Calculated properties

Formula & Space group & Case & Functional & Remark & Result \\
\hline
C dangling bond (backed by three C) near the SiO$_{2}$/diamond(111) interface & - & 0.7 Å into the diamond from interface 1, total charge 0, reaction: C• + HF → C-F + H & r²SCAN+rVV10 + transition-state theory with a kT/h prefactor & one path at one site in one model; not checked against measurements & log10 k$_{f}$ (k$_{f}$ in s⁻¹, ZPE-corrected) at 125 °C -21.4; log10 k$_{f}$ (k$_{f}$ in s⁻¹, ZPE-corrected) at 400 °C -7.2; base-10 logarithm of the reverse rate constant (s⁻¹) including zero-point energy at 125 °C 2.5; base-10 logarithm of the reverse rate constant (s⁻¹) including zero-point energy at 400 °C 7.0 \\
non-crystalline In–Ga–Zn oxide with [In]:[Ga]:[Zn] = 2:3:1 & - & Zn atom (bonded to 5 O; 2.84 Å from the defect) at an O vacancy holding two H (charge +2; as one H on metal and a hydroxyl; the missing O was bonded to 1 In, 2 Ga and 1 Zn; nearest metals Ga at 1.8 Å, Ga at 2.3 Å, In at 2.4 Å, Zn at 2.8 Å and Ga at 3.4 Å) & HSE06 on r²SCAN geometries & such values missed their lab check; a learned potential made the glass & ⁶⁷Zn quadrupolar coupling constant C_Q 22.0 MHz \\
BHOC(CH$_{3}$)(CHC(CH$_{3}$)(O))* on Pt(111) & - & - & r²SCAN+rVV10//rev-vdW-DF2 & the same calculation in rev-vdW-DF2 missed its lab check & ΔE$_{f}$ [BH$_{3}$(g)/H$_{2}$O(g)/CH$_{4}$(g)/H$_{2}$(g) reference] 2.20 eV \\
alpha-Al$_{2}$O$_{3}$ & R$\bar{3}$c & $\mathrm{Pt_{Al}}$, charge +2, spin 1/2, about C1 symmetry, nucleus: O with 3 Al at 1.89 to 2.18 Å and 1 Pt at 1.90 Å, 1.9 Å from the atom with the most spin & DFT-HSE06 & - & ¹⁷O Fermi contact term -30.5 MHz; ¹⁷O dipolar hyperfine coupling T (A∥ = a$_{iso}$ + 2T) -57.3 MHz; C$_{Q}$(¹⁷O) 6.11 MHz; electric field gradient asymmetry parameter 0.35; atomic spin population (Voronoi partitioning) 0.338 electrons; spin-up minus spin-down s occupation in the atom's PAW sphere 0.006 electrons \\
bare θ-TaN(0001), ending in Ta & - & surface Ta atom (bonded to 3 N, and to 2 O of the adsorbate; level with the adsorbate-free surface's top heavy atom; one of 3 alike) beside reacted RuO4 (split into Ru (on Ta) and 4 × O (on Ta)), coverage 1.12 per nm² & RPBE ΔSCF on r²SCAN+rVV10 geometries & its lab check passed, but had no case like this; the surface is metastable, as it has a lower form; its calibration, in a metal, may not carry over; other products may be lower & Ta 4f7/2 core-level binding energy (CLBE, Fermi-level reference, aligned to one measured peak) 23.19 eV \\
amorphous In-Ga-Zn oxide (In:Ga:Zn = 1:3:2) & - & O atom (bonded to 1 In and 2 Ga; 3.02 Å from the defect) at an O vacancy (charge 0; the missing O was bonded to 2 In and 2 Zn; nearest metals Zn at 1.4 Å, In at 1.8 Å, Zn at 2.3 Å, In at 3.1 Å and Zn at 3.2 Å) & DFT-r2SCAN & not checked against measurements; a learned potential made the glass; with the core hole its sign may differ & O 1s binding energy shift in the initial-state approximation, relative to the O mean in the pristine film 0.73 eV; initial-state O 1s core-level binding energy shift relative to the same atom in the defect-free structure 0.41 eV \\
4H-SiC & P6$_{3}$mc & nearest-neighbor $\mathrm{B_{Si}}$–$\mathrm{Mg_{Si}}$ pair, 4H polytype, charge +1, spin 1, on the quasi-cubic site of Si and the quasi-cubic site of Si, about C1 symmetry & r²SCAN on HSE06 geometries & - & summed spin population Σρ(B) 0.00 electrons; summed spin population Σρ(C) 1.86 electrons; summed spin population Σρ(Mg) 0.08 electrons; summed spin population Σρ(Si) 0.06 electrons \\
β-phase Ga$_{2}$O$_{3}$ (C2/m) doped on Ga sites to Ce/(Ce + Ga) = 1.67 at.% (6.3×10²⁰ Ce atoms/cm³) & - & periodic array of neutral dopants, site beside 6 O, at the undoped r2SCAN lattice, site symmetry m & DFT-r2SCAN & not checked against measurements & average distance from Ce to its nearest neighbors 2.293 Å; minimum nearest-neighbour distance of Ce 2.205 Å; max. Ce NN distance 2.387 Å; distance of Ce from the ideal lattice position 0.25 Å; total magnetic moment per dopant 0.76 μ_B; avg. NN bond length of the replaced host atom (undoped) 1.998 Å \\
one iridium atom replacing a host atom 2.0 Å beneath the (111) face of ferromagnetic nickel & - & - & BEEF-vdW on rescaled rev-vdW-DF2 geometries & the same calculation in rev-vdW-DF2 missed its lab check on pure metals & energy to replace one nickel atom with iridium, using solid iridium and ferromagnetic solid nickel as reservoirs 0.15 eV; energy of the impurity at this site relative to the same kind of site 4.0 Å deep (negative means more stable here) 0.05 eV \\
nitrided SiO2 on Si0.75Ge0.25(110) strained to Si & - & N atom (bonded to 3 Si at 1.69 to 1.78 Å; 0.0 Å from the defect's centre; 0.2 Å into the Si0.75Ge0.25 from the interface) at an N dangling bond (backed by two Si) (charge +1; 0.2 Å into the Si0.75Ge0.25 from the interface) in a stack & DFT-HSE06 & one small model of the interface; the defect has rebonded away from its first site & ground-state IAO charge of N -1.06 e \\
pristine AlN(10$\bar{1}$0) & - & ordered monolayer of the sulfonic acid C10H5F17O3S (R-SO3H → RSO3* + H*, R = 1H,1H,2H,2H-perfluorodecyl, H* on a surface anion), 2.59 molecules per nm², 2 per cell & rev-vdW-DF2 & not checked against measurements & monolayer formation energy per molecule from the uncoated substrate and the vapor (negative values favorable) -5.54 eV; SAM formation energy per area vs the unfunctionalized surface and gas-phase precursor (favorable when negative) -14.4 eV/nm² \\
t-HfO$_{2}$:Ba (P42/nmc) with 6.25% Ba on the cation sublattice and 3.12% charge-compensating V_O on the O sublattice & - & clamped to the polar phase's (001) plane at -2% biaxial strain, in its own lowest orientation, one quasi-random Hf30Ba2O62 cell & DFT-PBEsol & not checked against measurements; the tetragonal cell is distorted, and is tetragonal only on average & shortest edge length of the pseudo-cubic unit cell 4.916 Å; length of the middle pseudocubic axis 5.168 Å; longest pseudocubic axis 5.233 Å \\
SiH$_{2}$I adsorbed on Si-terminated PtSi(011) (axes b < a < c) precovered with 6.3 I per nm² & - & 1.58 nm² cell & RPBE//rev-vdW-DF2 & the same calculation in rev-vdW-DF2 missed its lab check on clean surfaces; the surface itself rearranges & formation energy taking SiH$_{4}$(g), HI(g) and H$_{2}$(g) as reference states 0.75 eV; adsorption energy relative to that on the clean surface (positive = destabilized) 1.97 eV \\
bare SnO$_{2}$(110) in the rutile structure & - & ordered monolayer of the carboxylic acid C7H5F9O2 (R-COOH → RCOO* + H*, R = 1H,1H,2H,2H-perfluorohexyl, H* on a surface anion), 3.11 molecules per nm², 2 per cell & r²SCAN+rVV10 on rev-vdW-DF2 geometries & not checked against measurements; sensitive to the slab's thickness & monolayer formation energy per molecule from the uncoated substrate and the vapor (negative values favorable) -3.15 eV \\
Mo (bcc) sigma-5 (310)[001] symmetric tilt boundary containing La & - & most stable site, one solute atom per 0.78 nm² & DFT-r2SCAN & - & d$_{min}$(La-Mo) at the La solute 2.72 Å; QTAIM charge of the La solute 0.70 e; Voronoi volume of the La solute 19.6 Å³ \\
a 5-atom Zn cluster on Si(111), with one CH3 on each top Si atom & - & unreacted with the surface & r²SCAN+rVV10 & this method missed its lab check & heaped or upright minus flat-lying energy difference -0.46 eV \\
interstitial H near the interface of Si3N4 on Si(111) & - & 0.8 Å into the amorphous Si3N4 from interface 2, bonded to 1 N at charge +1, bonded to 1 Si at charge -1 & DFT-HSE06 & one site in one model; the H stays a proton, with its electrons on the stack's own atoms; this method missed its lab check; includes rebonding & mass-weighted atomic displacement on charge capture or emission, ΔQ (0/-1) 6.9 amu^½ Å \\
quartz (SiO$_{2}$) & P3$_{2}$21 & nearest-neighbor $\mathrm{C_{Si}}$–$\mathrm{S_{O}}$ pair, in its lowest form at each charge & DFT-HSE06 & not checked against measurements & lowest eigenvalue of the elastic dipole tensor in charge state 0 (positive for lattice expansion) -8.1 eV; intermediate eigenvalue of the elastic dipole tensor in charge state 0 (positive for lattice expansion) -3.6 eV; largest eigenvalue of the defect force-dipole tensor at charge 0 (positive when the defect expands the lattice) 3.5 eV \\
2H-WSe$_{2}$ & - & nearest-neighbor $\mathrm{O_{Se}}$–$\mathrm{O_{Se}}$ pair, 2H polytype, at the measured lattice, charge 0, D3h symmetry, local vibrational mode: the 3rd highest of 4, shared by the defect's O and O, 2-fold degenerate & DFT-r2SCAN & - & harmonic isotopic frequency shift on replacing ¹⁶O with ¹⁸O at both O sites of the defect -25.6 cm⁻¹ \\
hexagonal La2O3 & P-3m1 & Si on La's site next to interstitial H, charge +1, spin 1/2, about C1 symmetry, nucleus: Si with 4 O at 1.64 to 1.67 Å, part of the defect, 4.07 Å from the atom with the most spin & DD-PBE0 on HSE06 geometries & this charge is never the stable one; probably depends on the cell's size; the isotropic part lacks core polarization & ²⁹Si isotropic hyperfine coupling constant -13.4 MHz; ²⁹Si anisotropic hyperfine parameter b (with A∥ = a + 2b) -0.28 MHz \\
a single H adatom on bare MgO(100) & - & - & DFT-PBEsol & not checked against measurements & energy change on adsorbing an isolated atom on the surface (negative if bound) -0.742 eV \\
beta-Ga2O3 & C2/m & Ca on Ga's site next to a vacancy of Ga, on the Ga site with 4 O neighbours at a mean 1.84 Å and the Ga site with 6 O neighbours at a mean 2.00 Å, net spin 2 μB at charge +2 and 1 μB at charge +1, in a metastable form at charge +2 and +1 & DFT-HSE06 & one charge is never the lowest (negative U); the same atoms are lower as another defect; may be a broken-symmetry spin state; the host also self-traps holes; such energies were too low in their lab check & vertical optical transition energy for hole ionization at q = +2 1.56 eV \\
single-layer CuLaP$_{2}$Se$_{6}$ with the CuInP$_{2}$S$_{6}$ structure & - & relaxed from a polar start, dipole pointing up & r²SCAN+rVV10 & not checked against measurements; another form is lower than the polar one & zone-center VBM energy with the top-side vacuum level set to zero -5.879 eV; conduction band edge at K with respect to the vacuum level above the slab -4.098 eV \\
wurtzite GaN & P6$_{3}$mc & nearest-neighbor $\mathrm{Mn_{Ga}}$–$\mathrm{Sc_{Ga}}$ pair, charge -1, spin 5/2, about Cs symmetry, nucleus: Sc with 4 N at 2.02 to 2.07 Å, part of the defect, 3.2 Å from the atom with the most spin & r²SCAN on HSE06 geometries & transition-metal guests' couplings missed their lab check & ⁴⁵Sc isotropic hfc constant 0.27 MHz; axial anisotropic part b of the scandium-45 hyperfine tensor (A∥ = a + 2b) 0.46 MHz \\
LuCu$_{2}$ & Imma & - & r²SCAN + spin-orbit coupling & not checked against measurements & ballistic-limit conductance per cross-sectional area, current crossing the (001) plane 0.520 ×10¹⁵ S/m²; ballistic-limit conductance per cross-sectional area, current crossing the (100) plane 0.760 ×10¹⁵ S/m²; ballistic-limit conductance per cross-sectional area, current crossing the (010) plane 0.523 ×10¹⁵ S/m²; ballistic-limit conductance per cross-sectional area, current crossing the (110) plane 0.747 ×10¹⁵ S/m²; ballistic-limit conductance per cross-sectional area, current crossing the (101) plane 0.708 ×10¹⁵ S/m²; ballistic-limit conductance per cross-sectional area, current crossing the (011) plane 0.525 ×10¹⁵ S/m² \\
As$_{2}$Se$_{3}$ in the amorphous state & - & reaction As-Se + HF → As-F + H-Se of one molecule with one As-Se bond, at one 2.4 Å bond picked as typical, with the attacked As bonded to 3 Se, and the leaving Se to 2 As at an angle of 106° to the bond & PBE0-D3(BJ) on r²SCAN+rVV10 geometries & barely checked against measurements; a learned potential made the glass; probably about 0.2 eV too low, to judge by coupled cluster on molecules; the highest of 2 saddles; a higher saddle may lie on the way & E$_{TS}$ (vs. free gas + empty glass) 1.14 eV; activation energy relative to the molecule's lowest-energy state next to the bond 1.39 eV \\
WCl$_{4}$(py)⁺ + O + 2 e⁻ channel of gas-phase electron-impact ionization of WOCl$_{4}$(py) & - & py: pyridine & ωB97M-V//ωB97X-D3(BJ) & not checked against measurements & thermochemical threshold at 0 K 12.98 eV \\
the second transition state in the aqueous cleavage of the Si-F bond of Si(OH)3-F by OH⁻ & - & no further explicit waters, etchant at 1 mol/L, associative path; at this point: Si-F breaks & B3LYP-D4/C-PCM & - & length of the Si–F bond to the leaving group 2.333 Å; abs(ν$_{imag}$) 171 cm⁻¹ \\
polar orthorhombic (Pca21) HfO2 with uncompensated vacancies on 3.12% of the O sites & - & clamped to the polar phase's (001) plane at +2% biaxial strain, in its own lowest orientation, Hf32O62 cell & r²SCAN+rVV10 & - & Q$_{Bader}$(Hf), mean 2.65 e; Q$_{Bader}$(O), mean -1.37 e \\
zinc-blende GaAs & F-43m & Rh on Ga's site, net spin 0 μB at charge +2 and 1 μB at charge +1 & DD-r²SCAN & such values missed their lab check & vertical photoluminescence energy for electron capture at charge +2 1.17 eV; vertical optical transition energy for hole ionization at q = +2 0.18 eV \\
SiH$_{2}$Cl$_{2}$ adsorbate on the Si-terminated (111) surface of CoSi$_{2}$ precovered with 4.0 C₅H₅ per nm² & - & 1.49 nm² cell & rev-vdW-DF2 & this method missed its lab check on clean surfaces; the layer has a lower arrangement that the search missed; the clean surface's cell may differ in width & adsorption energy relative to that on the clean surface (positive = destabilized) -0.08 eV \\
O-decorated regular Si-Si bond near the Si$_{4}$O$_{5}$N$_{2}$/Si(001) interface & - & 0.1 Å into the amorphous Si4O5N2 from interface 2 & HISS & one site in one model; shallow levels aren't counted; the defect moves or rebonds away from this site & charge state stable for all Fermi levels in the Si band gap 0.00 e \\